{"compound": "CsH2PO4", "space_group": "P21/m", "system": "Ge substituting for P, 1 in 4", "method": "GGA-PBE", "maximum spin magnetic moment on a single atom [μB]": 0.236}
{"compound": "Sr2CoMnO5", "space_group": "P4/mmm", "method": "r²SCAN", "maximum spin magnetic moment on a single atom [μB]": 3.080}
{"compound": "VNbO4 (1 1 0)", "space_group": "I4_1md", "system": "4.7 Å film", "method": "PBE+U", "maximum spin magnetic moment on a single atom [μB]": 1.800}
{"compound": "CoI2", "system": "sheet", "method": "GGA-PBE", "maximum spin magnetic moment on a single atom [μB]": 2.285, "density of states within about 0.4 eV of the Fermi energy [states/eV per atom]": 1.065, "spin polarization near the Fermi level [%]": -40.89}
{"compound": "HgSO4", "system": "Ga substituting for Hg in a sheet, 1 in 4", "method": "GGA-PBE", "remark": "doubtful", "maximum spin magnetic moment on a single atom [μB]": 0.460}
{"compound": "Zn3NiTiSiO8", "space_group": "R3m", "method": "GGA-PBE", "maximum spin magnetic moment on a single atom [μB]": 1.549}
{"compound": "Cd8Zn8SbSe11Te4", "space_group": "Fmm2", "method": "GGA-PBE", "remark": "doubtful", "maximum spin magnetic moment on a single atom [μB]": 0.021}
{"compound": "scacchite (MnCl2)", "space_group": "R-3m", "system": "sheet, 2 layers", "method": "LDA", "remark": "not the ground state", "maximum spin magnetic moment on a single atom [μB]": 4.325}